DFT results

## SnPdAg2 (F-43m, cubic)
DFT (r2SCAN) results
5p orbital population per Sn atom (occupied states): 3.0
normalized first moment of the occupied Sn 5p projected density of states about E_F: -3.55 eV

## NiSbO2 (R-3m, rhombohedral)
r2SCAN+U results
ρλ product along the least favorable axis: 58.1 ×10⁻¹⁶ Ω m²

## InKCs2I4 (P2/m, monoclinic)
r2SCAN + spin-orbit coupling results
valence-band spin-splitting energy: 0.00 meV
spin-splitting coefficient α_VB: 0.00 eV Å
SOC-induced conduction-band spin splitting: 0.00 meV
linear spin-splitting coefficient of the conduction band: 0.00 eV Å

## ZrCo2Ge (Fm-3m, cubic)
DFT (r2SCAN) results
cell volume per atom: 13.7 A^3/atom

## ThCdRb2O4 (P2/m, monoclinic)
DFT (r2SCAN) results
effective mass of holes at 3° to the a-axis: 1.5 m₀
hole eff. mass (b direction): 2.6 m₀
hole effective mass m_h* at 3° from the (001) normal: 11 m₀

## SnMg3N (Pm-3m, cubic)
DFT (r2SCAN) results
interband ε_2 at 0.5 eV: 35
interband ε_2 at 0.75 eV: 27
interband ε_2 at 1 eV: 22
interband ε_2 at 1.25 eV: 15
interband ε_2 at 1.5 eV: 4.6
interband ε_2 at 2 eV: 3.6

## Sn2ZnMgK4 (C2/m, monoclinic)
DFT (r2SCAN) results
hole eff. mass (b direction): 0.61 m₀
hole effective mass m_h* at 15° from the (001) normal: 0.90 m₀
effective mass of holes at 15° to the a-axis: 2.6 m₀

## Sr2Ir3Sb4 (Fmmm)
DFT (r2SCAN) results
color coordinate L*: 75
CIE a*: 0.00
CIELAB yellow-blue coordinate b*: -4
C* value in CIELAB color space: 4

## YBr4 (C2/m, monoclinic)
r2SCAN+rVV10 results
density of states effective mass of holes: 13 m₀
valence-band effective DOS at room temperature: 1.1e+21 per cm³
energy spacing of the two uppermost valence bands: 0.03 eV

## Mn3Ti2Si (P63/mmc, hexagonal)
DFT (r2SCAN) results
mean Ti Bader volume: 10.8 Å^3
mean Mn Bader volume: 14.2 Å^3
mean Si Bader volume: 16.9 Å^3

## MnCuBi2O6 (C2, monoclinic)
r2SCAN+U results
site-projected magnetic moment of Cu: 0.61 Bohr magnetons
site-projected magnetic moment of Mn: 2.70 Bohr magnetons

## In2AuTe (Pmn21, orthorhombic)
r2SCAN+rVV10 results
wavelength of the dip in reflectivity: 610 nm
reflectance at the dip: 57 %

## C10H19N2O4P (P21, monoclinic)
r2SCAN+rVV10 results
2p orbital population per C atom (occupied states): 2.8
centroid of the occupied C 2p PDOS (E_VBM = 0): -4.28 eV
1s orbital population per H atom (occupied states): 0.7
centroid of the occupied H 1s PDOS (E_VBM = 0): -4.73 eV
3p orbital population per P atom (occupied states): 1.8
centroid of the occupied P 3p PDOS (E_VBM = 0): -6.39 eV

## VLiO2F2 (P21/c, monoclinic)
DFT (r2SCAN) results
hole eff. mass (c direction): 2.4 m₀
hole eff. mass (b direction): 2.8 m₀

## Fr3Sb (P63/mmc, hexagonal)
r2SCAN+rVV10 results
color coordinate L*: 63
CIE a*: -4
CIELAB yellow-blue coordinate b*: -2
C* value in CIELAB color space: 5

## PdRuLa4 (C2/c, monoclinic)
DFT (r2SCAN) results
Drude plasma energy ħΩ_p: 2.02 eV
r.m.s. Fermi speed: 2.25 ×10⁵ m/s
electrical resistivity times electron MFP: 29.5 ×10⁻¹⁶ Ω m²
smallest intraband plasma frequency: 1.86 eV
largest principal plasma frequency: 2.20 eV
resistivity–mean free path product along the best axis: 25.7 ×10⁻¹⁶ Ω m²